Mg2Ga2O5 (space group R3m); MACE-MPA-0+D3(BJ) (machine-learned potential); elastic constant C44: 52.34 GPa; Poisson's ratio (Hill average): 0.368; longitudinal speed of sound in a polycrystal: 6.986 km/s; transverse speed of sound in a polycrystal: 3.196 km/s; elastic Debye temperature: 481.0 K
tetragonal ordered Mg<sub>0.5</sub>Zn<sub>0.5</sub>O (space group I4<sub>1</sub>/amd), -2.25% biaxial strain in the (001) plane, other dimensions held; GW (G0W0 from r²SCAN); theoretical band gap: 4.4 eV; vs measured: Mg0.5Zn0.5O (alloy): band gap = 4.5 eV (film)